Ti$_4$InSnC$_2$ (titanium indium tin carbide) (#187), Mg incorporated on the In sublattice ($\mathrm{Mg_{In}}$), site fraction 1/4 by PET-OMAD-S (machine-learned potential) => energy of substitution 0.76 eV
Co2FeSi (Fm-3m), Ge substituting for Co, 1 in 16 by DFT-r2SCAN => electronic density of states near the Fermi level (within about 0.4 eV) 0.498 states/eV per atom, near-E$_F$ spin polarization -44.92 %, total spin magnetic moment of the cell 46.92 μ_B, maximum local spin moment 3.150 μ_B
InGaPAs (#25), (010) surface, 18.3-Å-thick slab by r2SCAN+rVV10 => ionization potential (IP) 5.10 eV
MgPt$_2$Si$_2$ (magnesium platinum silicide) (#12), neutral Pt vacancy ($\mathrm{V_{Pt}}$), simulation box of 30 atoms by r2SCAN+SOC => electronic density of states near the Fermi level (within about 0.4 eV) 0.278 states/eV per atom